Calculated properties

| crystal | symmetry | theory | first-shell ⟨d⟩ at the I site [angstrom] |
|---|---|---|---|
| RbPI₆ | C2/m, No. 12 | GGA-PBEsol | 2.687 |
| TlCdFI2 | P21/m | rVV10 | 3.064 |